Simulation summary

Calculations on ZrPtCu4 (F-43m) with r2SCAN+rVV10 yield a shear modulus G of 79 GPa and an E-modulus of 209 GPa.
Calculations on FeNiSi(210) surface (Pnma) with RPBE yield an adsorption energy of OH calculated with the RPBE functional of -0.54 eV, an E_ads(Cl) from RPBE of -0.83 eV and an E_ads(Cl) − E_ads(OH) (RPBE) of -0.29 eV.
With DFT-r2SCAN, we obtain for AlB2-type NbB2(10-11) surface a surface energy of 1.80 J/m^2.
With HSEsol, we obtain for BaGe2O5 (Cmce) a V/N of 11.9 Å³/atom.
With DFT-r2SCAN, we obtain for TiWSi (Pnma) a mass density of 9.48 g cm⁻³, an energy relative to competing phases of 10 meV/atom, a cohesive energy of the solid of 6.35 eV atom⁻¹ and a N(E_F) of 0.42 per eV per atom.
Calculations on the (10-10) surface of Hf6CoGa2 (P-62m) (no spin) with DFT-r2SCAN yield a surface energy of 1.96 J/m^2.
Calculations on Pd25Ge9 (P-3) with DFT-r2SCAN yield a net spin moment of 0.00 μB per atom.
With DFT-r2SCAN, we obtain for the (010) surface of HfVIr (Cmcm) a work function of 3.76 eV.
Calculations on Mg4Ag2Ga5(011) surface (P2/m) with DFT-r2SCAN yield a surface energy of 0.76 J/m^2.
With DFT-r2SCAN, we obtain for CaCu2Zn9 (I4_1/amd) a formation energy per atom of -0.22 eV atom⁻¹.
With a learned potential, on slabs that it relaxed and DFT didn't, we obtain for BaZn2O3 (Cmc21) an area-weighted surface energy of the Wulff shape (MLIP-relaxed slabs, no DFT relaxation) of 0.97 J/m^2, a fractional contribution of the dominant facet family to the Wulff surface area, using MLFF-relaxed rather than DFT-relaxed slabs of 31 %, a Wulff shape flatness (MLIP-relaxed slabs, no DFT relaxation) of 1.15, an elongation of the equilibrium crystal shape from slabs relaxed with a machine-learned potential rather than DFT of 1.2 and a sphericity of the equilibrium crystal shape from slabs relaxed with a machine-learning potential rather than DFT of 0.92.
With DFT-r2SCAN, we obtain for the (101) surface of TiBe4 (I4/mmm) (remark: perhaps lowered by a distortion) a surface energy of 2.56 J/m^2.
With DFT-HSE06, we obtain for Ca2Ga2GeO7 (Cmm2) a calculated band gap of 4.68 eV.
With DFT-HSE06, we obtain for Mn2In2O7 (Fd-3m) a calculated band gap of 2.66 eV.
With DFT-r2SCAN, we obtain for Y2AlH2(103) surface (I4/mmm) a work function of 3.37 eV.
With DFT-r2SCAN, we obtain for Sr4Cr3O9 (P3) (remark: the magnetic order is undecided) a maximum magnetic moment on an individual atom of 2.33 μB, a saturation magnetisation μ_0M_s of 0.04 T and a min(E_non-FM) − E_FM of -34 meV per magnetic atom.
Calculations on K4NiO4 (P4_2/nmc) with DFT-r2SCAN yield a formation energy per atom of -1.28 eV atom⁻¹.
With an optimally tuned hybrid with spin-orbit coupling, we obtain for CsAlTe2 (I4/mcm) a calculated band gap of 3.05 eV.
Calculations on chalcopyrite ZnSiAs2 with the study of doping limits (r2SCAN, against HSE06's band edges) yield an upper limit of the Fermi level under n-type doping, measured down from the CBM of 0.444 eV and a p-type doping limit relative to the valence band maximum of -0.37 eV.
Calculations on Y5Hf3N8 (R-3m) with DFT-r2SCAN yield a shear modulus G of 154 GPa and an E-modulus of 371 GPa.
Calculations on silicocarnotite-type Ca3Y2Si3O12 with DFT-r2SCAN yield a shear modulus G of 55 GPa and an E-modulus of 142 GPa.
Calculations on Mn2VO5(021) surface (C2/c) with r2SCAN+rVV10 (remark: may be polar) yield a surface energy of 0.98 J/m^2.
Calculations on Ga2Si2O7 (P2_1/c) with r2SCAN+rVV10 yield a V/N of 10.8 Å³/atom.
Calculations on LiBiS2 (R-3m) with r2SCAN+rVV10 yield a calculated smallest direct gap of 1.71 eV.
Calculations on SrCaO2 (P4/mmm) with EOM-CCSD yield an average transition energy of the F-center absorption band at the EOM-CCSD level of 4.11 eV, a lowest F-center absorption energy (EOM-CCSD) of 3.74 eV and an energy splitting ΔE of the F center's optical absorption band in EOM-CCSD of 1.09 eV.
Calculations on Ca2Sn2As3P(210) surface (C2) with r2SCAN+rVV10 (remark: perhaps lowered by a distortion) yield a surface energy of 0.64 J/m^2.
Calculations on the (001) surface of stannite Cu2ZnSiTe4 (I-42m) with the study of adsorption in HSE06 (starting from r2SCAN's structures) yield a S adsorption energy (HSE06) of 0.73 eV.
Calculations on NiAsSe (P2_13) with DFT-r2SCAN yield a net spin moment of 0.00 μB per atom.
Calculations on YNiC2 (Amm2) with DFT-r2SCAN yield a mass density of 5.88 g cm⁻³, an energy relative to competing phases of -66 meV/atom, a cohesive energy of the solid of 6.43 eV atom⁻¹ and a N(E_F) of 0.27 per eV per atom.
With r2SCAN+U ΔSCF, scaled to measurement, we obtain for He2Ba2CuScO4 (P4/mmm) (remark: in a strongly distorted host) an estimated lowest 4f→5d absorption energy of Ce³⁺ of 2.12 eV.
Calculations on Al4SiC4 (Pnma) with DFT-HSE06 yield a minimum direct CB1–CB2 splitting near the CBM (HSE06, up to 5 eV) of 0.00 eV.
Calculations on Ca3Bi4 (Cmcm) with DFT-r2SCAN yield a mass density of 6.99 g cm⁻³, an energy relative to competing phases of 55 meV/atom, a cohesive energy of the solid of 2.95 eV atom⁻¹ and a N(E_F) of 0.37 per eV per atom.